Task: estimate the rev-vdW-DF2//r²SCAN+rVV10 result for the reaction HfCl4 → HfCl3* + Cl* at a full inhibitor layer of phenylphosphonic acid (bound by PhPO3H2 + OH* → PC6H5O3* + H* + H2O; 3.3 per nm²), less one molecule per cell, on amorphous HfO2 with 6.7 OH per nm² (1.19 nm² cell) (remark: not checked against measurements; in the adsorbed product the ligand only bridges to the surface; one patch of a glass that a learned potential made).
Answer: reaction energy (from the separated reactants to the adsorbed products) -0.77 eV